Within the study of adsorption in HSE06+D4 (starting from r²SCAN's structures), the (010) surface plane of V$_{2}$Li$_{2}$Si$_{5}$O$_{13}$ (space group #2) is found to have an adsorption energy of H2O by HSE06+D4 of -0.96 eV, an adsorption energy of NH3 by HSE06+D4 of -1.03 eV and an adsorption energy of H2O less that of NH3 by HSE06+D4 of 0.07 eV.

Sn$_{2}$CaBa (space group #59) was studied in DFT-r2SCAN, where its calculated band gap equals 0.0 eV.

GaPd$_{5}$Dy (space group #123) was studied in DFT-r2SCAN, where its volume equals 17 Å³ per atom.

TcIn$_{36}$Te$_{18}$Se$_{17}$ (space group #156) was studied in r²SCAN+rVV10 (remark: the magnetic order is undecided), where its net moment equals 0.0 μB per atom.

The (001) surface plane of stannite-type ZnCu$_{2}$SiTe$_{4}$ was studied in the study of adsorption in HSE06 (starting from r²SCAN's structures), where its adsorption energy of S by HSE06 equals 0.73 eV.

InBiTe$_{2}$ (space group #160) was studied in r²SCAN+rVV10, where its elongation of the equilibrium shape equals 1, its flatness of the equilibrium shape equals 1.27, its share of the equilibrium shape on its main form of face equals 30 %, its mean surface energy of the equilibrium shape equals 0.356 J/m², its formation energy of a 5 nm particle equals -0.147 eV per atom and its sphericity of the equilibrium shape equals 0.94.

Within DFT-r2SCAN, the Cu interstitial in SrBaO$_{2}$ (space group #166) is found to have a volume that one added Cu atom takes up of 17.4 Å³ and a change of the cell's net moment with one Cu atom added of 0.00 μB.

Ba24Hf5MoO36 (space group P-3) was studied in DFT-r2SCAN, where its shear modulus equals 39 GPa and its Young's modulus equals 101 GPa.